Calculated properties

compound	symmetry	case	functional	−ΔE_rxn for Cl2 uptake [eV per molecule]	Cl2 mass uptake (step 1) [%]	−ΔE_rxn for F2 uptake [eV per molecule]	F2 mass uptake (step 1) [%]
NiBaGe	Pnma	species: Cl2 F2	r²SCAN	8.18	13.2	11.87	7.1